YSc2InN4 (P2/m) by DFT-PBE (remark: doubtful) -> direction-averaged optical dielectric constant 10.13, directionally averaged long-wavelength refractive index 3.183